Calculations on HF* on Al/Cu-terminated η2-CuAl(001), Miller indices in the b < c < a setting with rev-vdW-DF2 yield a change in zero-point energy upon adsorption of 0.01 eV, a net QTAIM charge on the adsorbate of -0.23 e, a work function change upon adsorption at one adsorbate per 1.23 nm² of 0.03 eV and a highest harmonic vibrational frequency of the adsorbate of 2568 cm⁻¹.
Calculations on CF2CCHC(CF2)OH adsorbed on Al/Cu-terminated θ-CuAl2(101) with rev-vdW-DF2 yield a change in zero-point energy upon adsorption of 0.01 eV, a net QTAIM charge on the adsorbate of -1.56 e, a work function change upon adsorption at one adsorbate per 1.88 nm² of 0.05 eV and a highest harmonic vibrational frequency of the adsorbate of 3443 cm⁻¹.
Calculations on N(CH3)3 adsorbate on D0₂₃-type ZrAl3(110), Al termination with rev-vdW-DF2 yield a change in zero-point energy upon adsorption of 0.07 eV, a net QTAIM charge on the adsorbate of -0.11 e, a work function change upon adsorption at one adsorbate per 1.47 nm² of -0.82 eV and a highest harmonic vibrational frequency of the adsorbate of 3025 cm⁻¹.